Calculated properties

- Co(CO)3(NO)_ad → Co(CO)2(NO)_ad + CO_ad on Cl-precovered CoSi2(111) (Si-term., 8.1 Cl_ad/nm²), 1.12 nm² of surface per periodic cell: rev-vdW-DF2 (remark: the surface itself rearranges) cobalt-carbon distance in the activated complex (bond being broken) 3.03 Å, transition-state imaginary-mode wavenumber with immobile slab atoms, sign dropped 78 1/cm, net Bader charge of the adsorbate at the transition state 0.14 e, ZPE correction to E_a,fwd -0.09 eV